Calculated properties

[DFT (r2SCAN)] GdRhSi (gadolinium rhodium silicide) [Pnma], (001) surface plane, outermost layer Gd, subsurface Si: outward displacement of the outermost Gd atoms relative to the slab centre = -0.01 Å
[r2SCAN+rVV10] C18H20Cu2I2N2O4S2 [P-1], (10-1) surface, ending in OH (out of O2H) over O (out of O2H) and H: outward displacement of the outermost O atoms relative to the slab centre = 0.16 Å, outward displacement of the outermost H atoms relative to the slab centre = 0.21 Å
[r2SCAN+rVV10] Ba7Bi3O2 (barium bismuth oxide) [I4/mmm], (103) surface plane, outermost layer a half-occupied layer of Bi, subsurface Ba: outward displacement of the outermost Bi atoms relative to the slab centre = -0.39 Å
[DFT (r2SCAN)] WB4 [P63/mmc], (0001) surface, ending in B over B and W: outward displacement of the outermost B atoms relative to the slab centre = -0.14 Å
[DFT (r2SCAN)] (001)-oriented PSeTh surface [P4/nmm], outermost layer Se, subsurface Th: outward displacement of the outermost Se atoms relative to the slab centre = 0.06 Å
[DFT (r2SCAN)] UFeSi [Pnma], (100) surface, ending in Si over Fe: outward displacement of the outermost Si atoms relative to the slab centre = -0.02 Å
[DFT (r2SCAN)] RuAl2 intermetallic [I4/mmm], (101) surface plane, outermost layer Al, subsurface Ru: outward displacement of the outermost Al atoms relative to the slab centre = -0.09 Å
[DFT (r2SCAN)] Ca2In [Pnma], (101) surface, ending in Ca over In and Ca: outward displacement of the outermost Ca atoms relative to the slab centre = -0.15 Å
[DFT (r2SCAN)] (0001)-oriented NZP-type calcium titanium phosphate surface, outermost layer Ti, subsurface 3 O: outward displacement of the outermost Ti atoms relative to the slab centre = -0.66 Å
[DFT (r2SCAN)] SrGaSn intermetallic [P6_3/mmc], (10-10) surface plane, outermost layer 0.5 Sr (out of 2 Sr), subsurface Ga (out of GaSn), Sn (out of GaSn), 1.5 Sr (out of 2 Sr) and GaSn: outward displacement of the outermost Sr atoms relative to the slab centre = -0.12 Å
[DFT (r2SCAN)] (0001)-oriented hcp dysprosium surface, outermost layer Dy, subsurface Dy: outward displacement of the outermost Dy atoms relative to the slab centre = -0.08 Å
[DFT (r2SCAN)] PdPt3Cu2 intermetallic [P-3m1], (10-10) surface plane, outermost layer Pt (out of PtCu), subsurface Cu (out of PtCu) and PdPt: outward displacement of the outermost Pt atoms relative to the slab centre = -0.25 Å